Crystal  Space group  Case  Method  Remark  Result
orthorhombic Ta3N5  -  F_i defect  r²SCAN with HSE06 band edges  a lower state may be missing; the guest may have taken a host atom's site; a further charge may be stable  highest stable charge q 3 e
clean As-terminated Si(001)-(2×1)  -  reaction In (adatom) + As (top layer) → In (top layer) + As (adatom) (incorporation of an adatom), 2.36 nm² cell  HSE06-D3(BJ)//r²SCAN+rVV10  not checked against measurements  E_incorp (negative if energetically favourable) 0.38 eV
the gas-phase reaction ZnH(nPr) → ZnH + nPr  -  -  ωB97M(2)//PBE0-D3(BJ)  the same calculation in ωB97M-V missed its lab check  bond strength as the dissociation enthalpy at T = 298 K 293.0 kJ mol⁻¹
InAs (F-43m) with Be on 6.25% of the In sites (1.1×10²¹ cm⁻³)  -  periodic array of neutral dopants, at the undoped r2SCAN+rVV10 lattice, no spin-orbit coupling  r2SCAN  not checked against measurements  doping-induced valence band edge shift (aligned at the host cores) 0.054 eV; remaining spectral weight at the top of the valence band 96 %; percentage contribution of beryllium to the valence band maximum (VBM) 0.7 %; CBM energy of the doped crystal relative to the pristine CBM, after alignment at the host cores 0.126 eV; spectral weight P_Km(k) of the conduction band edge state 99 %; Be character of the CBM 2.1 %
amorphous TiO2 with 4.1 OH per nm²  -  reaction [C4H9S]* + Ru(EtCp)2 → EtCp* + [C4H9S]Ru(EtCp) (Ru(EtCp)2 = bis(ethylcyclopentadienyl)ruthenium) at a full inhibitor layer of butanethiol (bound by BuSH + OH* → C4H9S* + H2O; 2.7 per nm²), 1.46 nm² cell  rev-vdW-DF2//r²SCAN+rVV10  not checked against measurements; from a constrained structure, not a true saddle; one patch of a glass that a learned potential made; the constraint may raise the top; the products lie above the transition state  transition-state energy referenced to the reactants at infinite separation 1.27 eV
alpha-cristobalite SiO2 (101) surface carrying 4.9 × 10¹⁴ single silanols/cm²  -  gain peak (mostly the symmetric C-H stretch of CH3 bonded to O) in the infrared difference spectrum (after less before, reacting groups only, field normal to the surface, 20 cm-1 line width) of the step O-H* + Hf(MeCp)2Me(OMe) → O-Hf(MeCp)2(OMe)* + CH4, 1.6 nm² cell  r²SCAN+rVV10  not checked against measurements; the product may have lower forms  IR intensity gained per cell (single-line equivalent at equal height) 23 km/mol
Rh  Fm-3m, no. 225  B_i migration  RPBE on rescaled r²SCAN geometries  the same calculation in r2SCAN missed its lab check on diffusivities  classical energy barrier to three-dimensional migration (no ZPE) 2.07 eV; ZPE-corrected 3D migration barrier (ZPE from r2SCAN) 2.04 eV
an adlayer of CH2CHCH2 on Co/Si-terminated CoSi2(110)  -  1.21 nm² cell  rev-vdW-DF2  not checked against measurements  E_form per adsorbate (mean, 7.4 nm⁻², reference states CH4(g), H2(g)) 3.15 eV
gas-phase reaction Si(CH3)3(NHSi(CH3)3) + cyclo[NHSiH2NHSiH2] → Si(CH3)3(NHSiH2NHSiH2NHSi(CH3)3)  -  second reactant: a molecular model of a silazane ring of two Si; surface modeled: silicon nitride  ωB97X-D3(BJ)  a structure keeps a stray imaginary mode  Δ‡S at 298 K and 1 bar (singlet PES, referenced to separated reactants) -231.1 J/(mol K); ZPE contribution to ΔH‡ relative to the separated reactants on the singlet surface 17.1 kJ mol⁻¹
CaF2(111)  -  reaction Ca* + 2 F* + 2 Hhfac(g) → Ca vacancy + Ca(hfac)2(g) + 2 HF(g) at a top Ca atom (originally bonded to 7 F), 1.52 nm² cell  HSE06-D3(BJ)//r²SCAN+rVV10  r2SCAN+rVV10 missed its lab check on which materials etch  overall energy of reaction per atom etched 4.69 eV
reaction Mo(EtCp)2* → Mo(cyclo[C(CHCH3)CHCHCHCH])(EtCp)* + H* on Mo(110)  -  -  harmonic transition-state theory on RPBE//rev-vdW-DF2  -  log10(k_1/s⁻¹), forward step, T = 200 °C 8.0; log10(k_1/s⁻¹), forward step, T = 300 °C 8.9; log10(k_1/s⁻¹), forward step, T = 400 °C 9.5; log10 of the reverse rate coefficient in s⁻¹ per surface site at 300 °C, for unit coverages of the reacting species 3.5
the gas-phase dissociative ionization e⁻ + HfMe4 → HfMe3 + CH3⁺ + 2 e⁻  -  -  ωB97M-V//ωB97X-D3(BJ)  not checked against measurements  0 K thermochemical threshold energy 13.32 eV